[PBEsol] AlIn4As4Sb in R3m: elastic stiffness coefficient c44 = 22.64 GPa, isotropic Poisson ratio (VRH) = 0.300, theoretical Vickers hardness (Hv, empirical model) = 3.784 GPa, longitudinal wave speed cL in a polycrystal = 4.060 km s⁻¹, shear sound speed (polycrystalline) = 2.169 km s⁻¹, Debye temperature (elastic) = 236.7 K
[HSE06] CaBaCO3F2 in P63/mmc: calculated band-gap energy = 6.92 eV
[HSE06] InNaRbKF6 in F-43m: calculated band-gap energy = 7.67 eV
[rSCAN] InSeS2 in P1 (remark: doubtful: it includes the strain energy of another functional's geometry): ΔEf = -0.37 eV per atom